1. MoO₃Sr in C2/m: r2SCAN+U electron DOS effective mass 6.3 m_0, conduction-band effective DOS at 300 K 4e+20 per cm³, energy separation to the next conduction band of the same spin 0.00 eV, effective mass (holes) 2.3 m_0, valence-band density-of-states effective mass 3.6 m_0, effective DOS Nv (T = 300 K) 1.7e+20 per cm³
2. Cs₆OS₂ in P2₁/c: r2SCAN+rVV10 electron DOS effective mass 0.45 m_0, conduction-band effective DOS at 300 K 7.6e+18 per cm³, energy separation between the two lowest conduction bands 0.34 eV, effective mass (holes) 3.6 m_0, valence-band density-of-states effective mass 8.3 m_0, effective DOS Nv (T = 300 K) 6e+20 per cm³